Li2BaCrO4 (I-42m) / r2SCAN+SOC / largest spin moment on one atom: 1.810 μB / largest orbital moment on one atom, in size: 0.028 μB
MoTlOF2 (P4/mmm) / r2SCAN meta-GGA (remark: doubtful) / largest spin moment on one atom: 0.912 μB
Ba3FeTa2O9 (P-3m1, #164), (0001) biaxial strain, ε = +1.5% / HSE06 hybrid DFT / largest spin moment on one atom: 3.700 μB
monoclinic Gd2O3 (C2/m) / DFT (PBEsol) / largest spin moment on one atom: 6.782 μB